compound; symmetry; system; method; remark; electron affinity [eV]
As₄Ga₃In₃Sb₂; Cm, #8; (0 1 0) slab, 6.4 Å slab; DFT (LDA); -; 4.64
GaIn₃Se₂Te₂; C2, #5; (1 0 0) slab, 8.1 Å slab; DFT (LDA); doubtful: the cells may differ in a second way, such as a distortion that only some of them made, so their differences needn't come from the stated change; 4.67